DFT results

At the r2SCAN level, the (010) surface of Y3Pt2Si3 in Cmcm (slab thickness = 10.3 Å) shows a surface energy γ of 1.09 J/m^2.

According to r2SCAN+rVV10, La2H2Cl3I in P3m1 has a calculated width of the largest electronic gap close to EF of 3.589 eV and a calculated ε(lowest unoccupied) − ε(highest occupied) of 3.589 eV.

At the PBEsol level, a neutral O vacancy (site 3 of 3) in NiSiO3 in C2/c (40-atom cell) shows a net magnetic moment of the simulation cell (spin only) of 16 Bohr magnetons and a largest local spin magnetic moment μ_spin of 1.622 Bohr magnetons.

At the HSE06+D3(BJ) level, W substituting for Mo (next to 5 Se and 1 Te) in NbMo3Se7Te in P1 (1 in 6) shows a mean density of states in a window of roughly ±0.4 eV centred on EF of 0.277 states/eV per atom.

According to r2SCAN+rVV10, Pb substituting for Ag in MgAg2SnSe4 in I-42m (1 in 10) has a calculated width of the largest electronic gap close to EF of 0.570 eV and a calculated ε(lowest unoccupied) − ε(highest occupied) of 0.000 eV.

At the LDA level, a slab cut parallel to the (100) plane of germanium telluride (~12 Å thick) shows a calculated smallest direct gap of 0.553 eV.

At the rVV10 level, AgHS in Aem2 shows a CBM effective mass of 0.56 mₑ.

At the r2SCAN level, TiV5Mo2 in I4/mmm shows a volume of 14.2 A^3/atom.

At the PBEsol level, the (110) surface of Ir2AuZn3 in P4/mmm (slab thickness = 6.5 Å) shows a work function φ of 5.05 eV.

At the rVV10 level, a neutral B interstitial in r-BN in R3m (64-atom cell) shows a net magnetic moment of the simulation cell (spin only) of 1 Bohr magnetons and a largest local spin magnetic moment μ_spin of 0.169 Bohr magnetons.

According to EAM (force field), Fe6Co2PtNi in P4mm (remark: doubtful: it relaxed to a cell whose proportions differ from the given one's by over 8%) has a bulk modulus K of 187 GPa.

At the vdW-DF2 level, the (111) surface of Y6In2N in Fm-3m (slab thickness = 22.1 Å) shows a work function φ of 3.81 eV.